With DFT (r2SCAN), we obtain for the hafnium carbide Hf2C in P-3m1, No. 164 an average QTAIM atomic volume of Hf of 17.7 Å3 and an average QTAIM atomic volume of C of 14.0 Å3.